RPBE on rescaled r2SCAN geometries gives C at a vacancy trap on the N sublattice of V2N (P-31m, No. 162) (lowest-energy N site, C coordinated to 6 V) (remark: not checked against measurements; the lowest interstitial has a host atom off its site, which may take a high barrier to reach; in the undisturbed crystal it would dissolve less, bind to vacancies more strongly and perhaps move faster) a binding energy of interstitial C to the vacancy (positive if they attract, without zero-point energy) of 1.99 eV and a binding energy of interstitial C to the vacancy (positive if they attract, with zero-point energy from r2SCAN) of 1.99 eV.